Computed values

interstitial O near the interface of Al2O3 on cation-terminated In0.5Ga0.5As(001), 0.7 Å into the In0.5Ga0.5As from interface 2, the lower cation-terminated (001) face of In0.5Ga0.5As against Al2O3, bonded to 1 Al + 1 Ga + 1 In at charge 0, bonded to 1 Al + 1 Ga at charge -2 / HSE06 (remark: one site in one model; one charge is only metastable; the defect moves or rebonds away from this site; not converged with the cell's size; this method missed its lab check) / (0/-2) charge transition level above the VBM of In<sub>0.5</sub>Ga<sub>0.5</sub>As: 0.75 eV / E<sub>C</sub> − E<sub>t</sub> (0/-2, In<sub>0.5</sub>Ga<sub>0.5</sub>As): -0.23 eV / (0/-2) charge transition level above the VBM of amorphous Al<sub>2</sub>O<sub>3</sub>: 2.72 eV / separation between the amorphous Al<sub>2</sub>O<sub>3</sub> conduction-band edge and the 0/-2 trap level, E<sub>C</sub> − E<sub>t</sub>: 2.72 eV